Simulation summary

compound & space group & case & functional & lowest optical phonon at the zone centre (negative if imaginary) [cm⁻¹] \\
\hline
Na₃Sr₃AsSb₂ & P6̄2m, #189 & fixed Na₃Ba₃AsSb₂ cell & rVV10 & 62.37 \\